Calculated properties

ordered CsFeI2.5Br0.5 (Cm) / r2SCAN meta-GGA / longitudinal speed of sound in a polycrystal: 1.835 km/s / transverse speed of sound in a polycrystal: 0.992 km/s / elastic Debye temperature: 93.97 K